Simulation summary

Q: What does r²SCAN give for the (021) face of orthorhombic Cu2SiTe2Se (Cmc21) (remark: may be polar)?
A: The surface energy is 0.3 J/m².

Q: What does r2SCAN+U+rVV10 give for the (100) face of monoclinic VSbO5 (P21/c)?
A: The surface energy is 0.5 J/m².

Q: What does r²SCAN give for the (101) face of tetragonal ScGeO (P4/nmm)?
A: The surface energy is 0.9 J/m².

Task: estimate the r²SCAN result for the (001) face of orthorhombic FeNi7N (iron nickel nitride) (Pmma).
Answer: surface energy 0.4 J/m²

Task: estimate the r²SCAN result for the (210) face of cubic BaPdAl intermetallic (P213).
Answer: surface energy 0.7 J/m²

Task: estimate the r²SCAN result for the (201) surface of ZrCoGe (Pnma).
Answer: surface energy 2.0 J/m²

Q: What does r2SCAN+rVV10 give for the (100) face of tetragonal Sn2GeO6 (P42/mnm)?
A: The surface energy is 1.6 J/m².

Q: What does r2SCAN+rVV10 give for the (103) face of orthorhombic Y2In12Sn10PTe23 (Imm2)?
A: The surface energy is 0.4 J/m².

Task: estimate the r²SCAN result for the (100) face of cubic YScCu4 intermetallic (F-43m).
Answer: surface energy 1.3 J/m²

Q: What does r²SCAN give for the (021) face of orthorhombic Zr3FeSb3 (zirconium iron antimonide) (Cmc21)?
A: The surface energy is 1.2 J/m².

Task: estimate the r²SCAN result for the (110) face of tetragonal Ta2WO3 (tantalum tungsten oxide) (P4/mmm).
Answer: surface energy 2.2 J/m²

Task: estimate the r²SCAN result for the (10-10) face of hexagonal La3Nd2Ge3 (lanthanum neodymium germanide) (P63/mcm).
Answer: surface energy 0.9 J/m²